First-principles data

Task: estimate the r²SCAN result for S on O's site next to interstitial O in α-quartz SiO2 (P3221) (charge +1, C1 symmetry, local vibrational mode: the only one, mainly a stretch of S-O, in a phonon gap).
Answer: fraction of the mode's kinetic energy localized on the defect's O atom 0.67, fractional contribution to the kinetic energy of the mode from one sulfur atom located 1.58 Å from the defect oxygen 0.18, fraction of the mode's kinetic energy on a nearby O atom 0.03, kinetic energy fraction of the mode localized on a Si neighbor at 1.69 Å from the defect O 0.03 and angle of the mode eigenvector to the crystallographic c axis at the defect's oxygen atom 59 deg

Task: estimate the r²SCAN result for the Nb–H complex (Nb_Zr–H_i) in m-zirconia (charge -1, C1 symmetry, local vibrational mode: the 2nd highest of 3).
Answer: fraction of the mode's kinetic energy localized on the defect's H atom 0.95 and fractional contribution to the kinetic energy of the mode from one oxygen atom located 2.14 Å from the defect hydrogen 0.03

Task: estimate the r²SCAN result for the Ba–C complex (Ba_Hf–C_O) in monoclinic hafnium oxide (#14) (charge +2, at a 3-fold site of O, C1 symmetry, local vibrational mode: the 2nd highest of 3, mainly a stretch of O-C) (remark: the structure may be metastable in r2SCAN).
Answer: fraction of the mode's kinetic energy localized on the defect's C atom 0.68, fractional contribution to the kinetic energy of the mode from one oxygen atom located 1.33 Å from the defect carbon 0.28 and fractional contribution to the kinetic energy of the mode from one oxygen atom located 1.29 Å from the defect carbon 0.03

Task: estimate the r²SCAN result for the Se–N complex (Se_Si–N_i) in c-silicon (charge +1, Cs symmetry, local vibrational mode: the 2nd highest of 3).
Answer: fraction of the mode's kinetic energy localized on the defect's N atom 0.62, kinetic energy fraction of the mode localized on a Si neighbor at 1.73 Å from the defect N 0.28, kinetic energy fraction of the mode localized on a Si neighbor at 1.71 Å from the defect N 0.05, kinetic energy fraction of the mode localized on a Si neighbor at 1.76 Å from the defect N 0.04 and angle between ⟨111⟩ and the displacement of the defect N atom 26 deg

Q: What does r²SCAN give for interstitial N in alpha-Al2O3 (R-3c) (charge -1, C1 symmetry, local vibrational mode: the 2nd highest of 2) (remark: may lie within the host's longitudinal optical band)?
A: The fraction of the mode's kinetic energy localized on the defect's N atom is 0.58, the fractional contribution to the kinetic energy of the mode from one aluminum atom located 1.84 Å from the defect nitrogen is 0.11, the fractional contribution to the kinetic energy of the mode from one aluminum atom located 1.89 Å from the defect nitrogen is 0.04 and the angle of the mode eigenvector to the crystallographic c axis at the defect's nitrogen atom is 49 deg.

Task: estimate the r²SCAN result for the vacancy–H complex (Vac_O–H_i) in disilicon dinitride oxide (#36) (charge -1, C1 symmetry, local vibrational mode: the highest of 2, mainly a stretch of Si-H).
Answer: fraction of the mode's kinetic energy localized on the defect's H atom 0.97 and kinetic energy fraction of the mode localized on a Si neighbor at 1.55 Å from the defect H 0.02

Task: estimate the r²SCAN result for C on O's site next to C on O's site in β-Ga2O3 (C2/m) (charge -2, at a 3-fold site of O, Ci but nearly C2h symmetry, local vibrational mode: the 2nd highest of 3, shared by the defect's C and C) (remark: may lie within the host's longitudinal optical band).
Answer: kinetic energy distribution (KED) fraction for one of the two C atoms in the defect 0.46 and fraction of the mode's kinetic energy on the other of the two defect C atoms 0.46

Q: What does r²SCAN give for the P self-interstitial in cubic gallium phosphide (charge +1, Cs symmetry, local vibrational mode: the highest of 6 found about its light atoms) (remark: further local modes may be missing)?
A: The fraction of the mode's kinetic energy localized on the defect's P atom is 0.50, the fractional contribution to the mode's kinetic energy from one P neighbor 2.19 Å from the defect P (top contributor of 2 such neighbors) is 0.24, the fraction of the mode's kinetic energy on a P atom 2.19 Å from the defect P (smaller fraction of 2 such atoms) is 0.23 and the angle between ⟨110⟩ and the displacement of the defect P atom is 0 deg.

Task: estimate the r²SCAN result for the vacancy–H complex (Vac_As–H_i) in zinc-blende aluminum arsenide (#216) (charge -2, Cs symmetry, local vibrational mode: the highest of 4, mainly a stretch of Al-H).
Answer: fraction of the mode's kinetic energy localized on the defect's H atom 0.98 and angle between ⟨111⟩ and the displacement of the defect H atom 10 deg

Task: estimate the r²SCAN result for the C–Ge complex (C_O–Ge_In) in bixbyite indium oxide (#206) (charge +3, C1 symmetry, local vibrational mode: the 2nd highest of 4, mainly a stretch of O-C).
Answer: fraction of the mode's kinetic energy localized on the defect's C atom 0.66, fractional contribution to the kinetic energy of the mode from one oxygen atom located 1.29 Å from the defect carbon 0.33 and angle between ⟨111⟩ and the displacement of the defect C atom 3 deg

Task: estimate the r²SCAN result for the Li–Sn complex (Li_Ga–Sn_Ga) in wurtzite gallium nitride (charge 0, C1 symmetry, local vibrational mode: the 4th highest of 5, in a phonon gap).
Answer: fraction of the mode's kinetic energy on a nearby Sn atom 0.03, fractional contribution to the kinetic energy of the mode from one nitrogen atom located 1.97 Å from the defect lithium 0.03 and angle of the mode eigenvector to the crystallographic c axis at the defect's lithium atom 17 deg

Task: estimate the r²SCAN result for the Y–H complex (Y_Hf–H_i) in HZO (#7) (polar orthorhombic phase, Hf and Zr in alternate (001) planes, charge -2, C1 symmetry, local vibrational mode: the 2nd highest of 3).
Answer: fraction of the mode's kinetic energy localized on the defect's H atom 0.95

Task: estimate the r²SCAN result for B on Si's site next to C on Si's site in beta-Si3N4 (P63/m) (charge +1, Cs symmetry, local vibrational mode: the highest of 4 found about its light atoms, mainly a stretch of N-C) (remark: further local modes may be missing).
Answer: fraction of the mode's kinetic energy localized on the defect's C atom 0.63, fractional contribution to the kinetic energy of the mode from one nitrogen atom located 1.38 Å from the defect carbon 0.22, KE(N)/KE(mode) for N at 1.40 Å from defect C (higher ratio of 2 such atoms) 0.03, mode kinetic energy fraction on N at 1.40 Å from the defect C atom (lower value of 2 such neighbors) 0.03 and angle of the mode eigenvector to the crystallographic c axis at the defect's carbon atom 89 deg

Q: What does r²SCAN give for F on O's site next to interstitial H in anatase TiO2 (I41/amd) (charge +2, C1 but nearly Cs symmetry, local vibrational mode: the highest of 2, mainly a stretch of O-H) (remark: the defect's name may not fit its relaxed structure)?
A: The fraction of the mode's kinetic energy localized on the defect's H atom is 0.94, the fractional contribution to the kinetic energy of the mode from one oxygen atom located 0.98 Å from the defect hydrogen is 0.06 and the angle of the mode eigenvector to the crystallographic c axis at the defect's hydrogen atom is 84 deg.

Q: What does r²SCAN give for the O–Ta complex (O_S–Ta_Mo) in 2H-molybdenum disulfide (2H polytype, at the measured lattice, charge -1, Cs symmetry, local vibrational mode: the highest of 3)?
A: The fraction of the mode's kinetic energy localized on the defect's O atom is 0.85, the fraction of the mode's kinetic energy on a Mo atom 2.08 Å from the defect's O atom (larger fraction of 2 such atoms) is 0.03, the lower of the kinetic energy distribution (KED) fractions for the 2 molybdenum atoms 2.08 Å from the defect's oxygen is 0.03 and the angle of the mode eigenvector to the crystallographic c axis at the defect's oxygen atom is 8 deg.

Task: estimate the r²SCAN result for the Ga–O complex (Ga_Si–O_i) in 4H-silicon carbide (#186) (4H polytype, charge +1, Cs symmetry, local vibrational mode: the 2nd highest of 3, mostly of atoms other than the defect's O) (remark: may lie within the host's longitudinal optical band).
Answer: kinetic energy fraction of the mode localized on a C neighbor at 1.31 Å from the defect O 0.69, normalised kinetic energy distribution (KED) weight of the Si atom contributing more to the mode out of 2 nearby 0.10 and fractional contribution of a nearby silicon atom to the kinetic energy of the mode (lesser of 2 such contributions) 0.10

Q: What does r²SCAN give for the Cd–O complex (Cd_In–O_P) in zinc-blende indium phosphide (charge 0, C3v symmetry, local vibrational mode: the highest of 2, 2-fold degenerate) (remark: the structure may be metastable in r2SCAN)?
A: The fraction of the mode's kinetic energy localized on the defect's O atom is 0.90.

Q: What does r²SCAN give for the F–H complex (F_i–H_i) in zinc-blende SiGe (an ordered alloy, charge 0, C3v symmetry, local vibrational mode: the 4th highest of 5, 2-fold degenerate, in a phonon gap)?
A: The fraction of the mode's kinetic energy localized on the defect's F atom is 0.77.

Task: estimate the r²SCAN result for N on Ge's site next to Si on Ge's site in diamond-cubic Ge (Fd-3m) (at the measured lattice, charge +1, C3v symmetry, local vibrational mode: the 4th highest of 4, shared by the defect's N and Si).
Answer: mode KE fraction on one Ge at 2.48 Å from defect Si (3rd highest of 3 values) 0.04, mode KE fraction on one Ge at 2.20 Å from defect N (3rd highest of 3 values) 0.04 and angle between ⟨111⟩ and the displacement of the defect Si atom 3 deg

Q: What does r²SCAN give for the Al–P complex (Al_Si–P_Si) in hafnium silicate (#141) (charge 0, Cs symmetry, local vibrational mode: the only one) (remark: may lie within the host's longitudinal optical band)?
A: The fraction of the mode's kinetic energy localized on the defect's P atom is 0.28, the highest single-atom kinetic energy fraction of the mode among 4 O neighbors at 1.54 Å from the defect P atom is 0.12, the fraction of the mode's kinetic energy on an O atom 1.54 Å from the defect's P (2nd largest fraction among 4 such atoms) is 0.12, the fractional contribution to the mode's kinetic energy from the 3rd largest contributor of 4 oxygen atoms 1.54 Å from the defect's phosphorus is 0.10, the proportion of the mode's vibrational kinetic energy localized on one O neighbor 1.54 Å from the P of the defect (4th highest of 4 such neighbors) is 0.09 and the angle of the mode eigenvector to the crystallographic c axis at the defect's phosphorus atom is 1 deg.